Computed values

Al4Sb3As [I-42m] by r²SCAN+rVV10 → density ρ 4.15 g cm⁻³, signed distance to the hull of all other phases (positive above) 16 meV/atom, cohesive energy 3.62 eV per atom
Y2AlSi2 [Immm] by r2SCAN → density ρ 4.26 g cm⁻³, signed distance to the hull of all other phases (positive above) -7 meV/atom, cohesive energy 5.01 eV per atom, density of states at the Fermi level 0.47 per eV per atom
LaZrTa3O11 [C2] by r²SCAN+rVV10 → density ρ 7.42 g cm⁻³, signed distance to the hull of all other phases (positive above) 10 meV/atom, cohesive energy 7.59 eV per atom
Ca6Zn23 [Fm-3m] by r²SCAN+rVV10 → density ρ 5.75 g cm⁻³, signed distance to the hull of all other phases (positive above) 23 meV/atom, cohesive energy 2.04 eV per atom, density of states at the Fermi level 0.27 per eV per atom
Sc3TeS [P21/m] by r2SCAN → density ρ 4.61 g cm⁻³, signed distance to the hull of all other phases (positive above) 94 meV/atom, cohesive energy 4.77 eV per atom, density of states at the Fermi level 0.65 per eV per atom
Ca2Rh12Ge7 [P-6] by r2SCAN → density ρ 9.24 g cm⁻³, signed distance to the hull of all other phases (positive above) -4 meV/atom, cohesive energy 5.27 eV per atom, density of states at the Fermi level 0.47 per eV per atom
ZnZrF6 [R-3] by r2SCAN → density ρ 3.82 g cm⁻³, signed distance to the hull of all other phases (positive above) 15 meV/atom, cohesive energy 5.04 eV per atom
FeIr3Al4 [P4/mmm] by r2SCAN → density ρ 11.91 g cm⁻³, signed distance to the hull of all other phases (positive above) 26 meV/atom, cohesive energy 5.89 eV per atom, density of states at the Fermi level 0.21 per eV per atom
La2Pt3Si [Pmm2] by revTPSS → density ρ 11.32 g cm⁻³, density of states at the Fermi level 0.53 per eV per atom
ScGe2 [Cmcm] by r2SCAN → density ρ 5.72 g cm⁻³, signed distance to the hull of all other phases (positive above) 21 meV/atom, cohesive energy 4.50 eV per atom, density of states at the Fermi level 0.37 per eV per atom
Sr2Zn3 [Immm] by r2SCAN → density ρ 4.28 g cm⁻³, signed distance to the hull of all other phases (positive above) -12 meV/atom, cohesive energy 1.84 eV per atom, density of states at the Fermi level 0.79 per eV per atom
HgIn2Se2 [R-3m] by vdW-DF3-opt2 → density ρ 6.24 g cm⁻³
NaAgSb2 [P21/m] by r²SCAN+rVV10 → density ρ 5.96 g cm⁻³, signed distance to the hull of all other phases (positive above) 60 meV/atom, cohesive energy 2.62 eV per atom, density of states at the Fermi level 0.25 per eV per atom
Zn3(AsO4)2 [P21/c] by r2SCAN → density ρ 4.56 g cm⁻³, signed distance to the hull of all other phases (positive above) 6 meV/atom, cohesive energy 4.01 eV per atom; vs observed: Zn3(AsO4)2 (phase not stated): density = 4.913 g/cm³ (288 K)
Fe5Ir3 [Cmmm] by OFR2 → density ρ 14.05 g cm⁻³, density of states at the Fermi level 0.61 per eV per atom
MnZnAs [P21/m] by r2SCAN → density ρ 6.64 g cm⁻³, signed distance to the hull of all other phases (positive above) 61 meV/atom, cohesive energy 2.77 eV per atom, density of states at the Fermi level 0.28 per eV per atom